DFT results

| Formula | Symmetry | System | Theory | Remark | Result |
|---|---|---|---|---|---|
| IrPt2Al2 | P-3m1 | at 10 GPa | DFT-LDA | - | average DOS within approximately ±0.2 eV of the Fermi level 0.229 states/eV per atom |
| Sn₄GeSi₃ | Cm | - | r2SCAN+rVV10 | - | average volume per atom 27.3 A^3/atom |
| V₂Al | I4/mmm | - | MACE-MPA-0 (machine-learned potential) | - | bulk modulus 142 GPa |
| Hg₃ZnSTe₃ | R3m | ε_biax = -1.2% in the (11-20) plane | SevenNet-0 (machine-learned potential) | - | average volume per atom 32.2 A^3/atom |
| KNO3 | R3m | +1% biaxial strain in the (10-10) plane, other dimensions held | r2SCAN+D3(BJ) | doubtful | hole conductivity effective mass (directional harmonic mean) 3.462 mₑ |
| Zn₃MoO₆ | R-3 | - | DFT (PBEsol) | - | average volume per atom 10.9 A^3/atom |
| LaFe₂Si | R-3m | - | HISS | doubtful | Voigt–Reuss–Hill shear modulus 25.41 GPa; VRH Young's modulus 68.57 GPa; single-crystal elastic constant C11 161.1 GPa; single-crystal elastic constant C12 62.81 GPa; single-crystal elastic constant C13 32.38 GPa; single-crystal elastic constant C33 120.4 GPa |
| V₂AlC MAX phase | P6₃/mmc | (11-20) biaxial strain, ε_∥ = -1.5%, ε_⊥ = 0 | MACE-MPA-0 (machine-learned potential) | - | strain energy per atom 7.723 meV atom⁻¹; average in-plane stress (tensile positive) -7.091 GPa |
| Ti₂S₃Te | P3m1 | - | rVV10 | - | average volume per atom 21.6 A^3/atom |
| SrZnOTe | Cmc2₁ | - | HSE06 hybrid DFT | - | a-axis lattice constant 4.267 angstrom; lattice parameter b 13.94 angstrom; lattice parameter c 6.420 angstrom; crystal density 5.159 g cm⁻³; average nearest-neighbour interatomic distance 2.272 angstrom; average bond length from Zn to its 2 closest atoms 1.972 angstrom |
| BiIn₂SbTe₆ | Cm | - | OFR2 | - | calculated VBM–CBM gap 0.00 eV |
| LaPtAu₂ | I4/mmm | - | DFT (PBEsol) | - | E_f -0.64 eV per atom |